Simulation summary

## gas-phase reaction ZnMe2(NCMe) → ZnMe2 + MeCN, NCMe: acetonitrile
PBE0-D3(BJ) results
remark: a ligand is only loosely held
d(Zn-N) to the leaving ligand in the reactant: 2.612 angstrom
Wiberg-Mayer bond order to the leaving group (total): 0.04
net Bader charge on the leaving group in the reactant: 0.02 e
De (frozen fragment geometries): 21 kJ mol⁻¹

## gas-phase reaction ZnCl2(NH2Me) → ZnCl2 + MeNH2
PBE0-D3(BJ) results
d(Zn-N) to the leaving ligand in the reactant: 2.100 angstrom
Wiberg-Mayer bond order to the leaving group (total): 0.20
relaxed force constant of the bond that breaks: 89 N/m
net Bader charge on the leaving group in the reactant: 0.14 e
De (frozen fragment geometries): 133 kJ mol⁻¹

## gas-phase reaction ZnMe(NMe2) → ZnMe + NMe2
PBE0-D3(BJ) results
d(Zn-N) to the leaving ligand in the reactant: 1.806 angstrom
Wiberg-Mayer bond order to the leaving group (total): 0.46
relaxed force constant of the bond that breaks: 346 N/m
net Bader charge on the leaving group in the reactant: -0.56 e
De (frozen fragment geometries): 290 kJ mol⁻¹